First-principles data

crystal & case & theory & maximum Hirshfeld spin on an individual methyl ligand & Cl Hirshfeld spin population \\
\hline
gaseous AlMe2Cl⁺ & doublet, cation of: chlorodimethylaluminium (DMAC) & ωB97X-D3(BJ) & 0.69 & 0.03 \\